Computed values

[Mn(NH3)2(OH)(H2O)2]⁺ dissolved in water, trigonal bipyramidal, sextet | ωB97M-V/SMD//B3LYP-D4 with no outer waters | Wiberg bond order from Mn to ammonia 0.21 | Wiberg bond order from Mn to hydroxide 0.35 | Wiberg bond order from Mn to water 0.12